Calculated properties

When the V_{O} defect in La₂ScAlO₆ (lanthanum scandium aluminum oxide) (P2₁/c) (site 4e, (x, y, z) = (0.19, 0.01, 0.26), μ limit with the lowest defect E_form) is calculated with r²SCAN with HSE06 band edges, the E_form at the VBM (q = +2) is -6.15 eV, the E_form at the VBM (q = +1) is -2.90 eV, the E_form at the VBM (q = 0) is 1.19 eV, the E_form at the VBM (q = -1) is 6.64 eV and the E_form at the VBM (q = -2) is 12.51 eV.
When O vacancy in Sr3O(CO4) (I4/mcm) (site 16l at 0.12 0.62 0.33, in the growth that favours it most) is calculated with r²SCAN with HSE06 band edges (remark: further charges may be stable), the E_form at the VBM (q = +2) is -4.31 eV, the E_form at the VBM (q = +1) is -0.93 eV, the E_form at the VBM (q = 0) is 2.26 eV, the E_form at the VBM (q = -1) is 8.03 eV and the E_form at the VBM (q = -2) is 14.76 eV.
We ran r²SCAN+rVV10 with HSE06 band edges on the Pm_{Na} defect in Na₂SiO₂(OH)₂·4H₂O (P1̄) (2i site at (0.13, 0.31, 0.16), under the growth conditions most favorable for the defect) (remark: further charges may be stable) and found that its E_form at the VBM (q = +2) is -2.92 eV, its E_form at the VBM (q = +1) is 1.74 eV and its E_form at the VBM (q = 0) is 4.68 eV.
When the Caᵢ defect in Ca₂ZnN₂ (calcium zinc nitride) (I4/mmm) (at the chemical potential limit most favorable to the defect) is calculated with r²SCAN with HSE06 band edges (remark: further charges may be stable), the E_form at the VBM (q = +2) is 1.69 eV, the E_form at the VBM (q = +1) is 2.37 eV and the E_form at the VBM (q = 0) is 3.84 eV.
When interstitial H in brannerite-type MgV2O6 (C2/m) (in the growth that favours it most) is calculated with r²SCAN with HSE06 band edges, the E_form at the VBM (q = +1) is -2.22 eV and the E_form at the VBM (q = 0) is 0.47 eV.
When the F_{Se} defect in Ag₂CdSnSeS₃ (Cm) (at the chemical potential limit most favorable to the defect) is calculated with r²SCAN+rVV10 with HSE06 band edges, the E_form at the VBM (q = +1) is 0.51 eV and the E_form at the VBM (q = -1) is 2.32 eV.
When Fe on As's site in InAsS3 (Pnma) (in the growth that favours it most) is calculated with r²SCAN+rVV10 with HSE06 band edges, the E_form at the VBM (q = +3) is 0.31 eV, the E_form at the VBM (q = +2) is 0.26 eV, the E_form at the VBM (q = +1) is 0.55 eV, the E_form at the VBM (q = 0) is 1.18 eV and the E_form at the VBM (q = -1) is 2.38 eV.
We ran r²SCAN with HSE06 band edges on the V_{O} defect in Li₂O₂ (lithium peroxide) (C2/m) (chemical potentials set by the host's decomposition products) and found that its E_form at the VBM (q = 0) is 0.71 eV and its E_form at the VBM (q = -1) is 3.34 eV.